First-principles data

Task: estimate the r2SCAN+rVV10 result for tellurium adatom on a free-standing trigonal-prismatic (2H) WTe$_{2}$ monolayer (remark: not checked against measurements).
Answer: formation energy in the neutral charge state (μ_Te from bulk Te) 1.18 eV

Q: What does transition-state theory on r2SCAN+rVV10 (no better than guessing on published processes) give for the initial uptake of MoCl5 after the inhibitor 1-hexyne (100 Pa; a full layer wherever it stays) on bare W(110) surface versus an amorphous Si$_{3}$N$_{4}$ surface with 4.3 NH$_{2}$ per nm² and 4.3 NH per nm² (p$_{precursor}$ = 10 Pa) (remark: this method missed its lab check on sticking probabilities; first steps on ideal surfaces, not a film's selectivity; one patch of a glass that a learned potential made; the limits are for a further step that takes 1 s or no time; the slab has a lower form; this approach missed its lab check on selectivity; uptake on Si3N4 may be too high; uptake on W(110) is rough)?
A: The lower bound on log10 of the ratio of uptake rates, W(110) to Si$_{3}$N$_{4}$, at 250 °C is -17.4, the lower bound on log10 of the ratio of uptake rates, W(110) to Si$_{3}$N$_{4}$, at 400 °C is -17.4, the lower bound on log10 of the ratio of uptake rates, W(110) to Si$_{3}$N$_{4}$, at 550 °C is -17.0, the upper bound on log10 of the uptake-rate ratio, W(110) to Si$_{3}$N$_{4}$, at 250 °C is -10.4, the upper bound on log10 of the uptake-rate ratio, W(110) to Si$_{3}$N$_{4}$, at 400 °C is -9.3 and the upper bound on log10 of the uptake-rate ratio, W(110) to Si$_{3}$N$_{4}$, at 550 °C is -8.0.